We ran AM05 on AlVO₃ [C2/m, monoclinic] (remark: doubtful: it includes the strain energy of another functional's geometry) and found that its formation energy is -2.63 eV atom⁻¹.
We ran LDA on ordered Cd₀.₅Zn₀.₅S [I4̄2d, tetragonal] (remark: doubtful: it includes the strain energy of another functional's geometry) and found that its formation energy is -0.76 eV atom⁻¹.
When Pt8Al [I4/mmm] is calculated with LDA (remark: doubtful: it includes the strain energy of another functional's geometry), the formation energy is -0.32 eV atom⁻¹.
When BaCa3Ag4Se2Te2F4 [I4mm] is calculated with SevenNet-l3i5 (machine-learned potential), the formation energy is -1.96 eV atom⁻¹.
When HfTiSi [P4/nmm, tetragonal] is calculated with HSE06 (remark: doubtful: it includes the strain energy of another functional's geometry), the formation energy is -0.78 eV atom⁻¹.
We ran MACE-MPA-0 (machine-learned potential) on BaAu2Bi4 [P42/mnm] and found that its formation energy is -0.34 eV atom⁻¹.
When Ag₄SiGeSe₂Te₄ [Cm, monoclinic] is calculated with PET-OMAD-S (machine-learned potential), the formation energy is -0.05 eV atom⁻¹.
We ran PBEsol on Fe₈Co₂Si [C2/m, monoclinic] and found that its formation energy is -0.11 eV atom⁻¹.